First-principles data

BaV2O6 in C222; DFT (r2SCAN); ρ: 3.92 g cm⁻³; energy relative to the most stable decomposition products: -14 meV atom⁻¹; E_coh per atom: 6.00 eV per atom
Na₃ScO₃ in #12; DFT (r2SCAN); ρ: 2.58 g cm⁻³; E_coh per atom: 4.47 eV per atom
Hf₄Nb₂O₁₃ in #2; DFT (PBE); ρ: 5.90 g cm⁻³; energy relative to the most stable decomposition products: 174 meV atom⁻¹; E_coh per atom: 7.22 eV per atom
Li5Co3H12 in Im-3m; DFT (PBE); ρ: 2.72 g cm⁻³; energy relative to the most stable decomposition products: 32 meV atom⁻¹; E_coh per atom: 2.75 eV per atom; electronic DOS g(EF): 0.13 per eV per atom
Li2CaAs2 in I4/mmm; r2SCAN+rVV10; ρ: 3.59 g cm⁻³; energy relative to the most stable decomposition products: 25 meV atom⁻¹; E_coh per atom: 3.26 eV per atom; electronic DOS g(EF): 0.10 per eV per atom
LiMgPdBi in #216; DFT (r2SCAN); ρ: 7.76 g cm⁻³; E_coh per atom: 2.88 eV per atom; electronic DOS g(EF): 0.16 per eV per atom
LuTa₂O₅N in #5; DFT (PBE); ρ: 8.99 g cm⁻³; energy relative to the most stable decomposition products: 50 meV atom⁻¹; E_coh per atom: 7.32 eV per atom
Sr2Fe2O5 in I4/mmm; r2SCAN+U; ρ: 3.48 g cm⁻³